Task: estimate the transition-state theory on r2SCAN+rVV10 result for the reaction N-H* + MoO2Cl2 → N-MoO2Cl* + HCl at a full inhibitor layer of methanesulfonic acid (bound by MeSO3H + NH2* → CH3SO3* + NH3; 3.4 per nm²), less one molecule per cell, on amorphous Si$_3$N$_4$ with surface densities of 4.3 NH$_2$ and 4.3 NH per nm² (1.16 nm² surface unit cell, gas-phase pressure of 10 Pa) (remark: not checked against measurements; its edge-sharing tetrahedra may be unusually reactive; one patch of a glass that a learned potential made; the slab has a lower form; with estimated vibrations).
Answer: lg(r$_{net}$ / s⁻¹) per site, competing pathways excluded, T = 250 °C -5.7, lg(r$_{net}$ / s⁻¹) per site, competing pathways excluded, T = 400 °C -4.7 and lg(r$_{net}$ / s⁻¹) per site, competing pathways excluded, T = 550 °C -4.0

Q: What does transition-state theory on optB88-vdW//r2SCAN+rVV10 give for the reaction RuCpEt(CO)2 → C9H9O2Ru* + H* (by C-H scission; RuCpEt(CO)2 = dicarbonyl(cyclopentadienyl)(ethyl)ruthenium) at a full inhibitor layer of acetylacetone (enol) (bound by Hacac → C5H7O2* + ½ H2; 2.5 per nm²), less one molecule per cell, on bare Ru(0001) (1.57 nm² cell, gas at 10 Pa) (remark: not checked against measurements; assumes that the H is carried off; with estimated vibrations)?
A: The lg(r$_{net}$ / s⁻¹) per site, competing pathways excluded, T = 150 °C is 2.1, the lg(r$_{net}$ / s⁻¹) per site, competing pathways excluded, T = 250 °C is 1.1 and the lg(r$_{net}$ / s⁻¹) per site, competing pathways excluded, T = 350 °C is 0.5.

Q: What does transition-state theory on r2SCAN+rVV10 give for the reaction O-H* + Hf(MeCp)2Me2 → O-Hf(MeCp)Me2* + MeCpH (Hf(MeCp)2Me2 = dimethylbis(methylcyclopentadienyl)hafnium) on hydroxylated monoclinic ZrO$_2$($\bar{1}$11) with 4.5 bridging OH nm⁻² (1.33 nm² surface unit cell, gas-phase pressure of 10 Pa) (remark: this method missed its lab check on sticking probabilities; a lower path may exist; with estimated vibrations)?
A: The lg(r$_{net}$ / s⁻¹) per site, competing pathways excluded, T = 150 °C is -2.8, the lg(r$_{net}$ / s⁻¹) per site, competing pathways excluded, T = 250 °C is -2.7, the lg(r$_{net}$ / s⁻¹) per site, competing pathways excluded, T = 350 °C is -2.7 and the lg(r$_{net}$ / s⁻¹) per site, competing pathways excluded, T = 450 °C is -2.6.

Q: What does transition-state theory on r2SCAN+rVV10 give for the reaction Ru(tmm)(CO)3 → Ru(tmm)(CO)2* + CO (Ru(tmm)(CO)3 = tricarbonyl(trimethylenemethane)ruthenium) at a full inhibitor layer of pivalic acid (bound by tBuCOOH + OH* → C5H9O2* + H2O; 2.8 per nm²), less one molecule per cell, on a-SiO$_2$ (4.1 OH/nm²) (1.45 nm² surface unit cell, gas-phase pressure of 10 Pa) (remark: not checked against measurements; one patch of a glass that a learned potential made; the slab has a lower form; with estimated vibrations)?
A: The lg(r$_{net}$ / s⁻¹) per site, competing pathways excluded, T = 150 °C is -16.1, the lg(r$_{net}$ / s⁻¹) per site, competing pathways excluded, T = 250 °C is -13.3 and the lg(r$_{net}$ / s⁻¹) per site, competing pathways excluded, T = 350 °C is -11.5.

Q: What does transition-state theory on HSE06-D3(BJ)//r2SCAN+rVV10 give for the reaction [C6H6N]* + Ru(tmm)(CO)3 → [C6H6N]Ru(tmm)(CO)2* + CO (Ru(tmm)(CO)3 = tricarbonyl(trimethylenemethane)ruthenium) at a full inhibitor layer of aniline (bound by aniline + OH* → C6H6N* + H2O; 4.2 per nm²) on a-HfO$_2$ (6.7 OH/nm²) (1.19 nm² surface unit cell, gas-phase pressure of 10 Pa) (remark: not checked against measurements; from a constrained structure, not a true saddle; one patch of a glass that a learned potential made; the final products' energy is unknown; with estimated vibrations)?
A: The lg(r$_{net}$ / s⁻¹) per site, competing pathways excluded, T = 150 °C is -49.6, the lg(r$_{net}$ / s⁻¹) per site, competing pathways excluded, T = 250 °C is -40.2 and the lg(r$_{net}$ / s⁻¹) per site, competing pathways excluded, T = 350 °C is -33.8.

Task: estimate the transition-state theory on r2SCAN+rVV10 result for the reaction N-H* + MoF6 → N-MoF5* + HF on AlN(0001) slab in which three of every four top aluminum atoms carry NH$_2$ and the fourth carries NH$_3$ (1.00 nm² surface unit cell, gas-phase pressure of 10 Pa) (remark: this method missed its lab check on sticking probabilities; a lower path may exist; a proton moves first, over the path's highest saddle; includes a surface proton's move; other bonds change too; the polar slab has an unscreened field).
Answer: lg(r$_{net}$ / s⁻¹) per site, competing pathways excluded, T = 150 °C -0.1, lg(r$_{net}$ / s⁻¹) per site, competing pathways excluded, T = 250 °C -0.3, lg(r$_{net}$ / s⁻¹) per site, competing pathways excluded, T = 350 °C -0.3 and lg(r$_{net}$ / s⁻¹) per site, competing pathways excluded, T = 450 °C -0.4

Q: What does transition-state theory on r2SCAN+rVV10 give for the reaction C2F3O2* + H* → CF3COOH at a full inhibitor layer of CF3COOH (bound by CF3COOH + OH* → C2O2F3* + H2O; 3.6 per nm²) on amorphous Al2O3 with 7.2 OH per nm² (1.11 nm² cell) (remark: this method missed its lab check on layers' densities and losses; one patch of a glass that a learned potential made; the loss may only thin the layer; the slab has a lower form)?
A: The lg(r$_{net}$ / s⁻¹) per site, competing pathways excluded, T = 150 °C is -1.1, the lg(r$_{net}$ / s⁻¹) per site, competing pathways excluded, T = 250 °C is 2.6, the lg(r$_{net}$ / s⁻¹) per site, competing pathways excluded, T = 350 °C is 5.1 and the lg(r$_{net}$ / s⁻¹) per site, competing pathways excluded, T = 450 °C is 6.8.

Q: What does transition-state theory on rev-vdW-DF2//r2SCAN+rVV10 give for the reaction [C5H7O2]* + MoOCl4 → Cl* + [C5H7O2]MoOCl3* at a full inhibitor layer of acetylacetone (enol) (bound by Hacac → C5H7O2* + ½ H2; 3.4 per nm²) on TiN(100) (clean surface) (1.78 nm² surface unit cell, gas-phase pressure of 10 Pa) (remark: not checked against measurements; each molecule is taken to wait as the bound ion; from a constrained structure, not a true saddle; in the adsorbed product the ligand only bridges to the surface; its electronic state is in doubt; the adsorbed precursor is ionized, so this holds only at about one per cell; the product can fall back, so it assumes a further step that takes 1 s; the top may be a constrained point on the way into the layer; with estimated vibrations)?
A: The lg(r$_{net}$ / s⁻¹) per site, competing pathways excluded, T = 250 °C is -26.9, the lg(r$_{net}$ / s⁻¹) per site, competing pathways excluded, T = 400 °C is -21.3 and the lg(r$_{net}$ / s⁻¹) per site, competing pathways excluded, T = 550 °C is -18.0.

Task: estimate the transition-state theory on r2SCAN+rVV10 result for the reaction SiMe3(NEt2) → C7H18NSi* + H* (by C-H scission; SiMe3(NEt2) = (diethylamino)trimethylsilane) on bare Mo(110) (1.12 nm² cell, gas at 10 Pa) (remark: this method missed its lab check on sticking probabilities; assumes that the H is carried off).
Answer: lg(r$_{net}$ / s⁻¹) per site, competing pathways excluded, T = 150 °C 4.3, lg(r$_{net}$ / s⁻¹) per site, competing pathways excluded, T = 250 °C 4.3, lg(r$_{net}$ / s⁻¹) per site, competing pathways excluded, T = 350 °C 4.2 and lg(r$_{net}$ / s⁻¹) per site, competing pathways excluded, T = 450 °C 3.8

Task: estimate the transition-state theory on optB88-vdW//r2SCAN+rVV10 result for the reaction HfCp(OMe)3 → Hf(C5H5)(OMe)2* + OMe* (HfCp(OMe)3 = (cyclopentadienyl)trimethoxohafnium) at a full inhibitor layer of acetylacetone (enol) (bound by Hacac → C5H7O2* + ½ H2; 2.7 per nm²) on W(110) (clean surface) (1.48 nm² surface unit cell, gas-phase pressure of 10 Pa) (remark: not checked against measurements; the product can fall back, so it assumes a further step that takes 1 s; with estimated vibrations).
Answer: lg(r$_{net}$ / s⁻¹) per site, competing pathways excluded, T = 150 °C -27.8, lg(r$_{net}$ / s⁻¹) per site, competing pathways excluded, T = 250 °C -23.9 and lg(r$_{net}$ / s⁻¹) per site, competing pathways excluded, T = 350 °C -22.8

Q: What does transition-state theory on rev-vdW-DF2//r2SCAN+rVV10 give for the reaction HfCl4 → HfCl3* + Cl* on a-Ta$_2$O$_5$ (4.7 OH/nm²) (1.27 nm² surface unit cell, gas-phase pressure of 10 Pa) (remark: this method missed its lab check on sticking probabilities; an unconfirmed saddle; one patch of a glass that a learned potential made; the product can fall back, so it assumes a further step that takes 1 s; the slab has a lower form; with estimated vibrations)?
A: The lg(r$_{net}$ / s⁻¹) per site, competing pathways excluded, T = 150 °C is -1.9, the lg(r$_{net}$ / s⁻¹) per site, competing pathways excluded, T = 250 °C is -1.7, the lg(r$_{net}$ / s⁻¹) per site, competing pathways excluded, T = 350 °C is -1.8 and the lg(r$_{net}$ / s⁻¹) per site, competing pathways excluded, T = 450 °C is -3.3.

Q: What does transition-state theory on r2SCAN+rVV10 give for the reaction MoCl4* + H2 → MoHCl3* + HCl on amorphous TiO$_2$ surface of 4.1 OH/nm² carrying the O-MoCl$_4$* product of the MoCl$_5$ step O-H* + MoCl$_5$ → O-MoCl$_4$* + HCl (1.46 nm² surface unit cell, gas-phase pressure of 10 Pa) (remark: not checked against measurements; one patch of a glass that a learned potential made)?
A: The lg(r$_{net}$ / s⁻¹) per site, competing pathways excluded, T = 150 °C is -12.9, the lg(r$_{net}$ / s⁻¹) per site, competing pathways excluded, T = 250 °C is -9.4, the lg(r$_{net}$ / s⁻¹) per site, competing pathways excluded, T = 350 °C is -7.0 and the lg(r$_{net}$ / s⁻¹) per site, competing pathways excluded, T = 450 °C is -5.3.

Task: estimate the transition-state theory on optB88-vdW//r2SCAN+rVV10 result for the reaction aniline → NHPh* + H* (by N-H scission) on amorphous WO$_3$ with an OH density of 4.1 nm⁻², as a model of native W oxide (1.46 nm² surface unit cell, gas-phase pressure of 10 Pa) (remark: r2SCAN+rVV10 missed its lab check on sticking probabilities; one patch of a glass that a learned potential made; the product can fall back, so it assumes a further step that takes 1 s; with estimated vibrations).
Answer: lg(r$_{net}$ / s⁻¹) per site, competing pathways excluded, T = 150 °C -8.5, lg(r$_{net}$ / s⁻¹) per site, competing pathways excluded, T = 250 °C -9.3, lg(r$_{net}$ / s⁻¹) per site, competing pathways excluded, T = 350 °C -10.0 and lg(r$_{net}$ / s⁻¹) per site, competing pathways excluded, T = 450 °C -10.5

Q: What does transition-state theory on HSE06-D3(BJ)//r2SCAN+rVV10 give for the reaction O-H* + Hf(MeCp)2Me(OMe) → O-Hf(MeCp)2Me* + MeOH (Hf(MeCp)2Me(OMe) = methoxo(methyl)bis(methylcyclopentadienyl)hafnium) on Mo native oxide, modeled as a-MoO$_3$ with 4.1 OH/nm² (1.46 nm² surface unit cell, gas-phase pressure of 10 Pa) (remark: r2SCAN+rVV10 missed its lab check on sticking probabilities; a lower, reacted state exists; an electron probably moves on adsorption; an upper limit; from a constrained structure, not a true saddle; one patch of a glass that a learned potential made; with estimated vibrations)?
A: The lg(r$_{net}$ / s⁻¹) per site, competing pathways excluded, T = 150 °C is 4.0, the lg(r$_{net}$ / s⁻¹) per site, competing pathways excluded, T = 250 °C is 3.0, the lg(r$_{net}$ / s⁻¹) per site, competing pathways excluded, T = 350 °C is 1.9 and the lg(r$_{net}$ / s⁻¹) per site, competing pathways excluded, T = 450 °C is 1.1.

Q: What does transition-state theory on optB88-vdW//r2SCAN+rVV10 give for the reaction Hf(NEtMe)4 → Hf(NEtMe)3* + NEtMe* (Hf(NEtMe)4 = tetrakis(ethylmethylamido)hafnium) at a full inhibitor layer of 3-hexyne (bound by hexyne → C6H9* + ½ H2; 2.7 per nm²), less one molecule per cell, on Cu(111) (clean surface) (1.48 nm² surface unit cell, gas-phase pressure of 10 Pa) (remark: not checked against measurements; the inhibitors move aside, over an unknown barrier; the product can fall back, so it assumes a further step that takes 1 s; with estimated vibrations)?
A: The lg(r$_{net}$ / s⁻¹) per site, competing pathways excluded, T = 150 °C is -19.1, the lg(r$_{net}$ / s⁻¹) per site, competing pathways excluded, T = 250 °C is -18.7 and the lg(r$_{net}$ / s⁻¹) per site, competing pathways excluded, T = 350 °C is -18.3.

Task: estimate the transition-state theory on r2SCAN+rVV10 result for the reaction Mo(NtBu)2(NMe2)2 → Mo(NtBu)2(NMe2)* + NMe2* (Mo(NtBu)2(NMe2)2 = bis(tert-butylimido)bis(dimethylamido)molybdenum) on Pt(111) (clean surface) (1.07 nm² surface unit cell, gas-phase pressure of 10 Pa) (remark: this method missed its lab check on sticking probabilities; its electronic state is in doubt; the product can fall back, so it assumes a further step that takes 1 s; the saddle may be that of another motion).
Answer: lg(r$_{net}$ / s⁻¹) per site, competing pathways excluded, T = 150 °C 3.3, lg(r$_{net}$ / s⁻¹) per site, competing pathways excluded, T = 250 °C 2.8, lg(r$_{net}$ / s⁻¹) per site, competing pathways excluded, T = 350 °C 2.5 and lg(r$_{net}$ / s⁻¹) per site, competing pathways excluded, T = 450 °C 2.2